{"compound": "cubic CsRbSe", "space_group": "No. 216", "method": "PET-MAD-S 1.6 (machine-learned potential)", "isotropic shear modulus μ (Hill approximation) [GPa]": 5.14, "Hill-averaged Young's modulus [GPa]": 13.69, "elastic stiffness coefficient c11 [GPa]": 23.70, "elastic stiffness coefficient c12 [GPa]": 8.53, "elastic stiffness coefficient c44 [GPa]": 3.94, "isotropic Poisson ratio (VRH)": 0.332}
{"compound": "trigonal KMgBiBr₆", "space_group": "No. 149", "method": "PET-OMat-S (machine-learned potential)", "isotropic shear modulus μ (Hill approximation) [GPa]": 5.20, "Hill-averaged Young's modulus [GPa]": 13.67, "elastic stiffness coefficient c11 [GPa]": 27.20, "elastic stiffness coefficient c12 [GPa]": 13.97, "elastic stiffness coefficient c13 [GPa]": 7.44, "elastic stiffness coefficient c33 [GPa]": 11.62}
{"compound": "orthorhombic ordered Cd₀.₅Zn₀.₅S₀.₇₅Se₀.₂₅", "space_group": "No. 38", "method": "PET-OMAD-S (machine-learned potential)", "isotropic shear modulus μ (Hill approximation) [GPa]": 23.43, "Hill-averaged Young's modulus [GPa]": 62.71, "isotropic Poisson ratio (VRH)": 0.338, "longitudinal sound velocity vl (polycrystalline) [km/s]": 4.436, "transverse elastic wave velocity in the polycrystal [km/s]": 2.193, "Debye characteristic temperature from elastic data [K]": 259.2}
{"compound": "monoclinic RbK₂InCl₄", "space_group": "No. 10", "method": "DFT (PBEsol)", "isotropic shear modulus μ (Hill approximation) [GPa]": 8.60, "Hill-averaged Young's modulus [GPa]": 22.45, "isotropic Poisson ratio (VRH)": 0.304, "longitudinal sound velocity vl (polycrystalline) [km/s]": 3.334, "transverse elastic wave velocity in the polycrystal [km/s]": 1.768}
{"compound": "tetragonal ordered In₀.₂Ga₀.₈P₀.₆As₀.₄", "space_group": "No. 119", "method": "PET-MAD-S 1.6 (machine-learned potential)", "isotropic shear modulus μ (Hill approximation) [GPa]": 42.21, "Hill-averaged Young's modulus [GPa]": 105.4, "elastic stiffness coefficient c11 [GPa]": 133.8, "elastic stiffness coefficient c12 [GPa]": 24.39, "elastic stiffness coefficient c13 [GPa]": 50.12, "elastic stiffness coefficient c33 [GPa]": 111.6}
{"compound": "Rb2YBiTe4", "space_group": "P2/m", "method": "PET-OMat-S (machine-learned potential)", "isotropic shear modulus μ (Hill approximation) [GPa]": 15.31, "Hill-averaged Young's modulus [GPa]": 38.28, "isotropic Poisson ratio (VRH)": 0.250, "longitudinal sound velocity vl (polycrystalline) [km/s]": 2.972, "transverse elastic wave velocity in the polycrystal [km/s]": 1.716, "Debye characteristic temperature from elastic data [K]": 167.1}
{"compound": "hexagonal LiBeAs", "space_group": "No. 186", "method": "PET-MAD-S 1.6 (machine-learned potential)", "isotropic shear modulus μ (Hill approximation) [GPa]": 64.34, "Hill-averaged Young's modulus [GPa]": 146.8, "elastic stiffness coefficient c11 [GPa]": 163.3, "elastic stiffness coefficient c12 [GPa]": 37.44, "elastic stiffness coefficient c13 [GPa]": 19.30, "elastic stiffness coefficient c33 [GPa]": 138.2}
{"compound": "Mg3NBi", "space_group": "Pm-3m", "method": "PET-MAD-S 1.6 (machine-learned potential)", "isotropic shear modulus μ (Hill approximation) [GPa]": 50.33, "Hill-averaged Young's modulus [GPa]": 122.0, "elastic stiffness coefficient c11 [GPa]": 119.5, "elastic stiffness coefficient c12 [GPa]": 46.31, "elastic stiffness coefficient c44 [GPa]": 62.33, "isotropic Poisson ratio (VRH)": 0.212}